Compound  Case  Functional  Remark  ¹¹⁵In C_Q [MHz]
amorphous oxide with a metal composition of In:Ga:Zn = 3:2:1  In atom (bonded to 6 O at 2.10 to 2.34 Å), quenched, defect-free, sample ID 5  LAK on r2SCAN geometries  such values missed their lab check, which had only other elements; a learned potential made the glass  206